| crystal | symmetry | system | observed | functional | result |
|---|---|---|---|---|---|
| Bi8Te3 | R-3m | - | - | DFT-PBEsol | volume per atom 34.0 A^3/atom |
| Al₂Co₃Si | P4/mmm, #123 | treated as non-magnetic | - | DFT-r2SCAN | theoretical Eg 0.00 eV |
| O₇Si₂Y₂ | P2₁/m, #11 | - | O7Si2Y2 (phase not stated): refractive index = 1.731 (at 589 nm, least principal value) | HSE06+BSE | refractive index n at 589 nm with electron-hole interaction 1.829 |
| MnFe4Pd4Ni | P4mm | - | - | DFT-r2SCAN | D(E) averaged from about 0.2 eV below to about 0.2 eV above EF 0.580 states/eV per atom; spin polarisation of the electronic states near the Fermi level -54.30 %; largest atomic spin magnetic moment 3.782 μ_B |